* InGaZnO4 (amorphous, low density, 4.75 g/cm³), O atom (bonded to 1 In, 1 Ga and 2 Zn; 3.64 Å from the defect) at an O vacancy holding two H (charge 0; as two H on metals; the missing O was bonded to 2 In, 1 Ga and 1 Zn; nearest metals Zn at 2.0 Å, Ga at 2.4 Å, In at 2.5 Å, In at 2.5 Å and Ga at 3.3 Å): HSE06 on r2SCAN geometries (remark: such values missed their lab check; a learned potential made the glass) quadrupole coupling C_Q of ¹⁷O -3.01 MHz
* SiH3(NMe2) adsorbed on β-Si3N4(0001) with 6.0 F and 6.0 NH per nm², coverage 0.67 per nm², intact: r2SCAN+rVV10 shortest nonbonded distance from adsorbate Si to surface H 2.90 Å, largest change in Si-H bond length on adsorption 0.017 Å, largest change in Si-N bond length on adsorption -0.011 Å
* gas-phase reaction SiCl3(OtBu) → SiCl3(OH) + Me2C=CH2: PBE0-D3(BJ) (remark: not checked against measurements) activation enthalpy at 298 K (one step) 185.4 kJ/mol, activation entropy at 298 K and 1 bar (one step) 18 J/(mol K)
* ScAl7N8 (Cm), Sb on Sc's site, an ordered alloy, in the growth that favours it most, with chemical potentials relative to the elements of 0 eV for Sb and -3.33 eV for Sc: r2SCAN with HSE06 band edges (remark: the host itself is unstable; the chemical potentials are unsure; an unsure finite-size correction; not checked against measurements) formation energy with Fermi level at valence band top (charge -4) 25.52 eV